Computed values

According to transition-state theory on optB88-vdW//r2SCAN+rVV10 (no better than guessing on published processes), the initial uptake of MoO2Cl2 after the inhibitor butylphosphonic acid (100 Pa; a layer with a one-molecule gap in each cell wherever it stays) on clean (110) surface of molybdenum in comparison with amorphous SiO$_2$ bearing 4.1 OH per square nanometer (partial pressure of the precursor: 10 Pa) (remark: r2SCAN+rVV10 missed its lab check on sticking probabilities; first steps on ideal surfaces, not a film's selectivity; one patch of a glass that a learned potential made; the slab has a lower form; this approach missed its lab check on selectivity; uptake on SiO2 may be too high) has an orders of magnitude by which uptake on Mo(110) is faster than on SiO$_2$ at 250 °C of -12.1.